DFT results

compound & system & theory & remark & vacuum-to-vacuum electrostatic potential step (top minus bottom, s = 2.02 Å) [V] & vacuum-to-vacuum electrostatic potential step (top minus bottom, s = 2.32 Å) [V] \\
\hline
α-In$_{2}$Se$_{3}$-type Al$_{2}$S$_{2}$Se monolayer ordered S-Al-Se-Al-S upward & uniform polarization reversal at fixed lattice, starting with the fourfold metal below and sixfold above, s is the path length over all atoms & r²SCAN+rVV10 & not checked against measurements & -0.47 & 0.00 \\